Q: What does HSE06-D3(BJ)//r²SCAN+rVV10 give for a neutral Te atom on P's site in H-covered InP(001)-2×2 (one H on each dimer, 1.39 nm² cell) (remark: r2SCAN+rVV10 missed its lab check; the dopant has lost some of that site's bonds)?
A: The segregation energy from the ninth atomic layer to the top atomic layer (a threefold site next to one anion) (negative if favourable) is -1.06 eV.